* GaN(10-10), with one NH2 on each top Ga and one H on each top N, after replacing 6.1 NH2 per nm² by F, reaction NH2(surface) + 1/2 F2(g) → F(surface) + 1/2 N2(g) + H2(g), 0.99 nm² cell: HSE06//r²SCAN+rVV10 (remark: not checked against measurements) mean reaction energy (from zero up to this coverage) -2.55 eV